Computed values

1. zinc monoxide (ZnO), technetium at the zinc position, charge +2, spin 1/2, about Cs symmetry, nucleus: Zn with 4 O at 1.97 to 2.02 Å, 3.42 Å from the atom with the most spin: DD-PBE0 on HSE06 geometries (remark: the ground state is unsure; the isotropic part lacks core polarization) a_iso(⁶⁷Zn) 7.46 MHz, ⁶⁷Zn dipolar hyperfine coupling T (A∥ = a_iso + 2T) 0.49 MHz